Q: What does DFT-r2SCAN give for AlTiTaO6 [#102]?
A: The average volume per atom is 10.3 Å3/atom.

Task: estimate the PBEsol+DMFT result for TiIrCo4 [F-43m] (+2.4% uniaxial strain along [001]).
Answer: largest paramagnetic-state d-shell local moment at long times 0.620 μ_B, largest unscreened (instantaneous) d-shell local moment 1.604 μ_B and mass enhancement factor 1.825

Task: estimate the DFT-PBEsol result for C14 TaCo2 [#194] (-0.5% biaxial strain in the (0001) plane).
Answer: calculated energy gap 0.00 eV

Q: What does DD-RSH-CAM give for Mg2TiSiN4 [#31] (+0.5% biaxial strain in the (001) plane)?
A: The calculated energy gap is 4.74 eV.

Task: estimate the MACE-MPA-0 (machine-learned potential) result for ordered YAs0.25P0.5Sb0.25 [#74] (Imma order with 62% unlike pairs).
Answer: E_form -1.42 eV per atom

Task: estimate the PBEsol+DMFT result for NiCo6Ge [#187] (+0.75% biaxial strain in the (0001) plane).
Answer: largest paramagnetic-state d-shell local moment at long times 0.687 μ_B, largest unscreened (instantaneous) d-shell local moment 1.566 μ_B and mass enhancement factor 2.089

Q: What does DFT-PBEsol give for CrTiCl5 [#71]?
A: The calculated energy gap is 0.00 eV.

Task: estimate the DFT-PBEsol result for Cd2Zn4S2TeSe3 [#8] (+2% uniaxial strain along [001], other dimensions held).
Answer: hole effective mass (harmonic mean over directions) 0.221 m0, E_strain 2.517 meV/atom and uniaxial stress σ (positive in tension) 1.880 GPa

Task: estimate the evGW@r²SCAN result for Ba2SrWS6 [#12].
Answer: calculated min. direct gap 1.475 eV

Task: estimate the DFT-r2SCAN result for RhInCu2 [#25].
Answer: Debye temperature from elastic constants 313.9 K

Q: What does DFT (LDA) give for Ti2Au2AlTl [P-4m2]?
A: The E_form is -0.34 eV per atom.

Task: estimate the DFT-r2SCAN result for ZrGeO4 (zirconium germanate) [#88] (-1% biaxial strain in the (001) plane).
Answer: E_strain 3.414 meV/atom and average in-plane normal stress (+ tensile, − compressive) -4.891 GPa